{"compound": "the Mo-terminated A15 Mo3Al(001) / 8.2 Cl atoms per nm² / AlMo2-terminated A15 Mo3Al(001) junction", "system": "listed from the bottom up, close-packed rows parallel", "method": "RPBE", "remark": "the same calculation in r2SCAN missed its lab check; an idealized interface; a lower structure may exist", "lowest work of separation over all cuts [J m-2]": 1.03}
{"compound": "silver telluride (AgTe₃)", "space_group": "Im3̄m, #229", "system": "r2SCAN structure", "method": "LAK + Boltzmann transport with a constant relaxation time", "remark": "the same calculation in r2SCAN missed its lab check on Hall coefficients for a constant mean free path; without dispersion, so weakly bound layers or chains may lie too far apart; the lattice has imaginary phonons at 295 K in one or more functionals", "295 K ordinary Hall coeff. (low field, − for electrons, + for holes) [×10⁻¹⁰ m³/C]": -1.79}
{"compound": "hydroxylated m-ZrO₂(1̄11) surface (4.5 bridging OH/nm²)", "system": "reaction C3H9OSi* + H* → C3H10OSi at a full inhibitor layer of (dimethylamino)trimethylsilane (bound by SiMe3(NMe2) + H* → SiC3H9* + C2H7N; 3.0 per nm²), 1.33 nm² cell", "method": "transition-state theory on ωB97M-V//r2SCAN+rVV10", "remark": "r2SCAN+rVV10 missed its lab check on layers' densities and losses; the loss may only thin the layer", "log10 of the net turnover frequency in s⁻¹ at 150 °C, neglecting competing reactions": -6.3, "log10 of the net turnover frequency in s⁻¹ at 250 °C, neglecting competing reactions": -1.6, "log10 of the net turnover frequency in s⁻¹ at 350 °C, neglecting competing reactions": 1.6, "log10 of the net turnover frequency in s⁻¹ at 450 °C, neglecting competing reactions": 3.9}
{"compound": "bixbyite In2O3", "space_group": "Ia-3", "system": "C on O's site next to Zn on In's site, charge +3, C1 symmetry, local vibrational mode: the 3rd highest of 3, mainly a stretch of Zn-C", "method": "r2SCAN", "squared amplitude of the normalised mass-weighted eigenvector on one O atom at a distance of 1.29 Å from the defect C": 0.35, "squared amplitude of the normalised mass-weighted eigenvector on one O atom at a distance of 1.28 Å from the defect C": 0.33, "fractional contribution of the defect's carbon atom to the kinetic energy of the mode": 0.29, "displacement angle θ relative to ⟨100⟩ (defect C) [deg]": 3}
{"compound": "N on an inner site of S in free-standing monolayer TiS3", "method": "rev-vdW-DF2", "stable charge state at midgap Fermi level [e]": 0.00}
{"compound": "a-InGaZnO (In:Ga:Zn = 1:3:2)", "system": "96 O atoms, defect-free, quenched sample 5", "method": "r2SCAN", "remark": "not checked against measurements; a learned potential made the glass", "standard deviation of the initial-state O 1s core-level shift across atoms [eV]": 0.43, "most negative initial-state O 1s XPS chemical shift from the mean binding energy [eV]": -0.96, "ΔBE_max(O 1s) (initial-state approximation, referenced to the site average) [eV]": 1.03}
{"compound": "the aqueous cleavage of the Ge-Si bond of GeH2(SiH3)-SiH3 (a cluster model of SiGe) by two HF", "system": "3 further explicit waters, etchant at 1 mol/L, its parts already together, direct path with no adduct", "method": "PBE0-D3(BJ)/SMD//B3LYP-D4", "remark": "this method missed its lab check; the change with temperature is unreliable; ωB97M-V's barriers for Ge and SiGe are far above those from measured etch rates", "log10 of the Eyring rate constant per bond (s⁻¹) at 80 °C and 1 M preassociated etchant": -15.3}
{"compound": "elementary step CNH₂(ads) → NH₂(ads) + C(ads) on tetragonal WSi₂(112) with Si termination", "method": "harmonic transition-state theory on RPBE//rev-vdW-DF2", "remark": "the surface itself rearranges", "log10 of the forward rate coefficient in s⁻¹ at 200 °C": 2.3, "log10 of the forward rate coefficient in s⁻¹ at 300 °C": 4.1, "log10 of the forward rate coefficient in s⁻¹ at 400 °C": 5.3, "log10(k_rev/s⁻¹) at 300 °C, per site at unit coverages": -1.4}
{"compound": "amorphous Si₃N₄ surface with 4.3 NH₂ nm⁻² and 4.3 NH nm⁻²", "system": "H2O adsorbed on a full inhibitor layer of acetic acid (bound by AcOH + NH2* → C2H3O2* + NH3; 4.3 per nm²), 1.16 nm² cell", "method": "transition-state theory on ωB97M-V//r2SCAN+rVV10", "remark": "r2SCAN+rVV10 missed its lab check on layers' densities and losses; one patch of a glass that a learned potential made; the slab has a lower form", "Arrhenius E_des for intact molecular desorption at 250 °C [eV]": 0.49, "log10 of the first-order rate constant for molecular desorption in s⁻¹ at 150 °C": 10.0, "log10 of the first-order rate constant for molecular desorption in s⁻¹ at 250 °C": 11.1, "log10 of the first-order rate constant for molecular desorption in s⁻¹ at 350 °C": 11.9, "log10 of the first-order rate constant for molecular desorption in s⁻¹ at 450 °C": 12.4}
{"compound": "Si(111):Cl, one Cl on each top Si atom, after substituting F for 5.2 Cl per nm²", "system": "reaction Cl(surface) + HF(g) → F(surface) + HCl(g), 1.15 nm² cell", "method": "r2SCAN+rVV10", "remark": "this method missed its lab check on metals", "mean reaction energy between zero coverage and this coverage [eV]": -0.17, "mean differential reaction energy over the coverage step from 2.6 per nm² to this coverage [eV]": -0.17}
{"compound": "wurtzite ZnO (0001) slab model (space group P63mc, 3 cation layers, no substrate)", "system": "2×2 cell, with 2 × (OH⁻ added on the positive face and H⁺ added on the negative face) per 36 Å² cell", "method": "one-shot HSE06 on r2SCAN+rVV10 orbitals and geometries", "remark": "not checked against measurements", "specific surface energy (mean of both faces, relative to the crystal and free H2O at 0 K) [J m-2]": 0.4, "E_rel (refs. bulk P63mc WZ and free H₂O, 0 K) [meV per cation]": 167.4}
{"compound": "amorphous In-Ga oxide (In:Ga = 1:5)", "system": "O atom (bonded to 3 Ga; 1.99 Å from the defect) at interstitial H (charge +1; as a hydroxyl; nearest metals Ga at 2.4 Å, Ga at 2.6 Å, In at 2.7 Å, Ga at 2.9 Å and Ga at 3.6 Å)", "method": "r2SCAN", "remark": "such values missed their lab check; a learned potential made the glass", "¹⁷O quadrupolar coupling constant C_Q [MHz]": -3.45, "EFG asymmetry parameter η": 0.75}
{"compound": "zinc-blende GaAs", "space_group": "F-43m", "system": "As on Ga's site, charge +1, spin 1/2, about Td symmetry, nucleus: Ga with 4 As at 2.45 to 2.46 Å, 6.13 Å from the atom with the most spin, mean of 12 alike", "method": "r2SCAN on HSE06 geometries", "integrated spin magnetization in the atom's Voronoi volume [electrons]": 0.005}
{"compound": "a-InGaZnO (In:Ga:Zn = 5:1:6)", "system": "Zn atom (bonded to 4 O; 3.46 Å from the defect) at an O vacancy (charge +2; the missing O was bonded to 2 In and 1 Zn; nearest metals Zn at 2.1 Å, In at 2.4 Å, In at 2.4 Å, Zn at 3.0 Å and In at 3.3 Å)", "method": "r2SCAN", "remark": "such values missed their lab check; a learned potential made the glass; includes a lasting rearrangement of the glass", "C_Q(⁶⁷Zn) [MHz]": 18.0, "EFG asymmetry parameter η": 0.69}
{"compound": "chlorine interstitial defect in amorphous In-Ga-Zn oxide of metal composition In:Ga:Zn = 3:2:1", "system": "Fermi level at the conduction band minimum, against ½Cl2", "method": "DD-PBE0", "remark": "a learned potential made the glass; not checked against measurements", "standard deviation of the site-dependent formation energy for the charge state q = -1 [eV]": 0.45}
{"compound": "gaseous Cu(OiPr)⁻", "system": "doublet, anion of: isopropoxocopper", "method": "ωB97X-D3(BJ)", "ZPE correction [eV]": 2.622}